Simulation summary

Q: What does PET-MAD-S 1.6+D3(BJ) (machine-learned potential) give for Ba2ZrTiO6 (space group Amm2) (-1% biaxial strain in the (100) plane)?
A: The lowest Γ-point phonon frequency excluding acoustic modes (imaginary reported as negative) is 96.59 1/cm.

Task: estimate the DFT-PBEsol result for AlSc4N5 (space group R-3m) ((0001) in-plane biaxial strain of -1.2%) (remark: doubtful: the gap is so narrow that the bands may be crossed or inverted).
Answer: calculated bandgap 0.1 eV

Task: estimate the MACE-MPA-0 (machine-learned potential) result for LiAgSO4 (space group P63).
Answer: V/N 13 Å3/atom

Q: What does DFT-r2SCAN give for Ca2HfZrO6 (space group Fm-3m) (on the lattice of Sr2HfZrO6)?
A: The mean NN distance is 2.233 Å and the mean bond length between the Ca site and its 12 nearest neighbours is 2.922 Å.

Q: What does MACE-MPA-0 (machine-learned potential) give for WTi (space group Cmmm) (biaxially strained by -3% in the (001) plane, cell otherwise fixed)?
A: The elastic strain energy is 46.54 meV atom⁻¹ and the average in-plane stress (tensile positive) is -17.10 GPa.

Task: estimate the PBE+U result for MnSO3F (space group P21/c).
Answer: V/N 15 Å3/atom

Task: estimate the DFT-r2SCAN result for Y4GaAlAs6 (space group P3m1).
Answer: V/N 30 Å3/atom

Task: estimate the r2SCAN+D3(BJ) result for AlInCu2S4 (space group I-4).
Answer: calculated minimum direct energy gap 1.218 eV